{"compound": "Sr2BiSbV2O10", "space_group": "P1", "method": "PBEsol", "calculated band gap [eV]": 2.32}
{"compound": "Nb8Ge", "space_group": "Fmmm", "system": "(100)-oriented surface, 9.2 Å thick layer", "method": "HISS", "calculated band gap [eV]": 0.00}
{"compound": "Ir2Co5", "space_group": "C2/m", "system": "(001) surface, 5.6 Å film", "method": "PBEsol", "calculated band gap [eV]": 0.00}
{"compound": "ZrV3C4", "space_group": "R-3m", "system": "(11-20) surface, 6.0 Å film", "method": "LDA", "calculated band gap [eV]": 0.00}
{"compound": "PbSe", "space_group": "P63/mmc", "system": "(10-10)-oriented surface, 10.9 Å thick layer", "method": "HSE06", "calculated band gap [eV]": 0.66, "measured": "bulk PbSe (phase not stated): band gap = 0.27 eV (300 K, at L point)"}
{"compound": "Na3LaCl6", "space_group": "R-3", "method": "r2SCAN+rVV10", "calculated band gap [eV]": 5.21}
{"compound": "YWO4", "space_group": "C2/c", "system": "(010)-oriented surface, 10.9 Å thick layer", "method": "HISS", "remark": "doubtful", "calculated band gap [eV]": 0.50}
{"compound": "Sn2Si3C2Ge3", "space_group": "I-4m2", "method": "LDA", "calculated band gap [eV]": 0.00}